Experiment gives Cd0.75Hg0.25Te (alloy, F-43m) an optical gap of 1.15 eV (film, electrodeposited as x = 0.72, annealed at 300 C with Hg loss, optical absorption). ordered Cd0.75Hg0.25Te (Fmm2, #42) (-0.75% axial strain in the [110] direction) was studied in GW (G0W0@r2SCAN), where its calculated energy band gap equals 1.1 eV.

Li3SbO4 (C2/m, #12) was studied in LDA (VWN), where its calculated energy band gap equals 2.6 eV.

SrCuF6 (C2/m, #12) (fixed CaCuF6 cell) was studied in DFT (PBEsol), where its calculated energy band gap equals 0.0 eV.

As measured, unstrained Ni2Si (Pnma) has a band gap of 0 eV (metallic, no gap). Within DFT (r2SCAN), Ni2Si (Pnma) (-1% uniaxial strain along [010]) is found to have a calculated energy band gap of 0.0 eV.

Within vdW-DF2, NiPtAl2 (P4/mmm) (+3% shear strain between [100] and [001]) is found to have a calculated energy band gap of 0.0 eV.

Within WC, Y4LuP5 (I4/m, #87) (+2% biaxial strain parallel to (001)) is found to have a calculated energy band gap of 0.0 eV.

LiZn2ScO4 (I-42m, #121) was studied in hybrid DFT (HSE06), where its calculated energy band gap equals 4.3 eV.

Mg2PbCl6 (P-31m, #162) (+3% biaxial strain parallel to (0001), zero out-of-plane strain) was studied in hybrid DFT (HSE06), where its calculated energy band gap equals 5.2 eV.

AlAsSSe3 (P1) was studied in OFR2, where its calculated energy band gap equals 0.8 eV.

C4H12CuN2O4 (P21/c, #14) (at a pressure of 1 GPa) was studied in PBEsol+DMFT, where its calculated energy band gap equals 3.1 eV.

Within r2SCAN+SOC, SrPdAuAsSb (P4/nmm) is found to have a calculated energy band gap of 0.0 eV.

TiV3Te8 (R-3m) (spins parallel) was studied in HSE06+D3(BJ), where its calculated energy band gap equals 0.0 eV.

C3H12AlN (R3m) was studied in HSE06+D3(BJ), where its calculated energy band gap equals 6.7 eV.

Within evGW@r2SCAN, Si3H12AlN (R3m, #160) is found to have a calculated energy band gap of 8.3 eV.

CH8N4O4S (P-1) was studied in HSEsol, where its calculated energy band gap equals 7.0 eV.

Within hybrid DFT (HSE06), AgIr2Cu21 (P2/m, #10) is found to have a calculated energy band gap of 0.0 eV.

Within HSEsol, Ni2PdAuSn2 (P4/nmm) is found to have a calculated energy band gap of 0.0 eV.

ordered MgSe0.5S0.5 (P-4m2, #115) (-2% axial strain in the [100] direction) was studied in hybrid DFT (HSE06), where its calculated energy band gap equals 3.8 eV.

Within PBEsol+DMFT, NiAgGa4 (P4/mmm) is found to have a calculated energy band gap of 0.0 eV.

Within r2SCAN+SOC, PdPtLiZn (I4/mmm, #139) (fixed PdPtAuZn cell) is found to have a calculated energy band gap of 0.0 eV.

BaSrHgGe (P4/nmm) was studied in hybrid DFT (HSE06), where its calculated energy band gap equals 0.0 eV.

Within DD-RSH-CAM, SrZrSbPO8 (Cm, #8) is found to have a calculated energy band gap of 7.1 eV.

NiCo5Al4 (P4/mmm) (at 5 GPa) was studied in DFT (r2SCAN), where its calculated energy band gap equals 0.0 eV.

Within rev-vdW-DF2, SeO2 (Pmc21, #26) (remark: doubtful: it relaxed to a cell whose proportions differ from the given one's by over 8%) is found to have a calculated energy band gap of 3.4 eV.

Within DFT-LDA, FePdB2 (Imma, #74) (NM calculation) is found to have a calculated energy band gap of 0.0 eV.

Within DFT-LDA, SiCl4 (I-43m, #217) (at a pressure of 1.5 GPa) is found to have a calculated energy band gap of 5.3 eV.

A freestanding sheet of GaB3N2P2 (uniaxial ΔL/L0 = +1% along the in-plane direction orthogonal to a shortest lattice vector) was studied in GW (G0W0@r2SCAN), where its calculated energy band gap equals 3.3 eV.

Within hybrid DFT (HSE06), K4NiO4 (C2/m) is found to have a calculated energy band gap of 1.4 eV.

Within hybrid DFT (HSE06), Pb2Cd4Se3Te3 (Cm) (at 1.5 GPa) is found to have a calculated energy band gap of 1.5 eV.

MgPbSSe (P-6m2, #187) (+1.6% biaxial strain parallel to (0001)) was studied in HSE06@PBE, where its calculated energy band gap equals 1.3 eV.

NbRu2In (Fm-3m, #225) was studied in PBEsol+DMFT, where its calculated energy band gap equals 0.0 eV.

Within hybrid DFT (HSE06), Na2LiSbS4 (I-4, #82) is found to have a calculated energy band gap of 3.3 eV.